Computed values

compound & symmetry & case & method & remark & quadrupole coupling eQVzz/h of ²⁵Mg [MHz] & net spin on the atom (in its Voronoi cell) [electrons] \\
\hline
magnesium monoxide & - & substitutional S impurity at the O site (S(O)), charge +3, spin 1/2, about C1 symmetry, nucleus: Mg with 5 O at 1.91 to 2.17 Å and 1 S at 2.35 Å, 2.35 Å from the atom with the most spin & r2SCAN on HSE06 geometries & this charge is never the stable one & -5.06 & 0.011 \\
gallium mononitride & - & Mg–Al complex (Mg(Ga)–Al(Ga)), charge 0, spin 1/2, about C1 symmetry, nucleus: Mg with 4 N at 2.04 to 2.05 Å, part of the defect, 2.05 Å from the atom with the most spin & r2SCAN on HSE06 geometries & may not be the lowest state of this charge; not fully relaxed; the cell is far too small for this state & -1.01 & 0.001 \\
4H-carborundum & P6_3mc & Mg–B complex (Mg(Si)–B(C)), 4H polytype, charge 0, spin 1/2, on the hexagonal site of Si and the quasi-cubic site of C, about C1 symmetry, nucleus: Mg with 3 C at 2.05 to 2.15 Å and 1 B at 2.29 Å, part of the defect, 2.15 Å from the atom with the most spin & DD-PBE0 on HSE06 geometries & this charge is never the stable one & -20.7 & 0.037 \\